First-principles data

compound, case, functional, remark, result
H-H bond scission in adsorbed H2 to give 2 H* on Ir(111) precovered by 15.5 Zn nm⁻², supercell area of 1.03 nm², harmonic transition-state theory on rev-vdW-DF2, "this method missed its lab check on clean surfaces' barriers; only an estimate, as no saddle converged", log10 of the rate constant of the forward reaction in s⁻¹ at 200 °C -4.3; log10 of the rate constant of the forward reaction in s⁻¹ at 300 °C -1.9; log10 of the rate constant of the forward reaction in s⁻¹ at 400 °C -0.1; log10 of the reverse reaction rate per site in s⁻¹ at unit coverages and 300 °C 7.9; log10 of the reactive uptake coefficient per gas-surface collision at T = 300 °C -13.1
NH3* + Cl* -> NH2* + HCl* on Ni/Si-terminated NiSi (111), -, harmonic transition-state theory on r2SCAN+rVV10//rev-vdW-DF2, the same calculation in rev-vdW-DF2 missed its lab check on barriers, "lg(k_f/s⁻¹) at 200 °C, site-normalised, unit coverages -1.6; lg(k_f/s⁻¹) at 300 °C, site-normalised, unit coverages 1.2; lg(k_f/s⁻¹) at 400 °C, site-normalised, unit coverages 3.2; log10 of the reverse reaction rate per site in s⁻¹ at unit coverages and 300 °C 12.3"
"loss of one F atom from adsorbed SiF4 to the W(110) surface, leaving SiF3* and F*", -, harmonic transition-state theory on optB88-vdW//rev-vdW-DF2, the same calculation in rev-vdW-DF2 missed its lab check on barriers; DFT didn't follow the whole path, log10 of the rate constant of the forward reaction in s⁻¹ at 200 °C 9.4; log10 of the rate constant of the forward reaction in s⁻¹ at 300 °C 9.8; log10 of the rate constant of the forward reaction in s⁻¹ at 400 °C 10.1; log10 of the reverse reaction rate per site in s⁻¹ at unit coverages and 300 °C 3.5; log10 of the reactive uptake coefficient per gas-surface collision at T = 300 °C -2.7
C2H5* + O* → CH3CH* + OH* on Co(0001), -, harmonic transition-state theory on RPBE//rev-vdW-DF2, -, "lg(k_f/s⁻¹) at 200 °C, site-normalised, unit coverages 2.6; lg(k_f/s⁻¹) at 300 °C, site-normalised, unit coverages 4.5; lg(k_f/s⁻¹) at 400 °C, site-normalised, unit coverages 5.9; log10 of the reverse reaction rate per site in s⁻¹ at unit coverages and 300 °C 4.6"
reaction Ru(dmpd)* → Ru(CH3C(CH2)CC(CH2)CH3)* + H* on Ru(10-11), "dmpd: 2,4-dimethylpentadienyl", harmonic transition-state theory on r2SCAN+rVV10//rev-vdW-DF2, the same calculation in rev-vdW-DF2 missed its lab check on barriers, log10 of the rate constant of the forward reaction in s⁻¹ at 200 °C 5.5; log10 of the rate constant of the forward reaction in s⁻¹ at 300 °C 6.8; log10 of the rate constant of the forward reaction in s⁻¹ at 400 °C 7.8; log10 of the reverse reaction rate per site in s⁻¹ at unit coverages and 300 °C 3.1
"loss of one H atom from adsorbed CH3CHCH3 to the N/Ti-terminated TiN(100) surface, leaving CH3CCH3* and H*", -, harmonic transition-state theory on RPBE//rev-vdW-DF2, -, log10 of the rate constant of the forward reaction in s⁻¹ at 200 °C -4.9; log10 of the rate constant of the forward reaction in s⁻¹ at 300 °C -1.9; log10 of the rate constant of the forward reaction in s⁻¹ at 400 °C 0.3; log10 of the reverse reaction rate per site in s⁻¹ at unit coverages and 300 °C 13.1
reaction Mo((CH3)3CN)(N(CH3)2)* → Mo((CH3)3CN)* + N(CH3)2* on Si-terminated hexagonal MoSi2(10-11), -, harmonic transition-state theory on optB88-vdW//rev-vdW-DF2, "the same calculation in rev-vdW-DF2 missed its lab check on barriers; the surface itself rearranges; no saddle, and the path may rise further", log10 of the rate constant of the forward reaction in s⁻¹ at 200 °C 8.5; log10 of the rate constant of the forward reaction in s⁻¹ at 300 °C 9.5; log10 of the rate constant of the forward reaction in s⁻¹ at 400 °C 10.3; log10 of the reverse reaction rate per site in s⁻¹ at unit coverages and 300 °C 5.4
the reaction CH3CH(CH3)OH* → CH3C(CH3)OH* + H* on Ni(111), -, harmonic transition-state theory on RPBE//rev-vdW-DF2, -, log10 of the rate constant of the forward reaction in s⁻¹ at 200 °C 2.9; log10 of the rate constant of the forward reaction in s⁻¹ at 300 °C 4.7; log10 of the rate constant of the forward reaction in s⁻¹ at 400 °C 6.0; log10 of the reverse reaction rate per site in s⁻¹ at unit coverages and 300 °C 9.7; log10 of the reactive uptake coefficient per gas-surface collision at T = 300 °C -13.1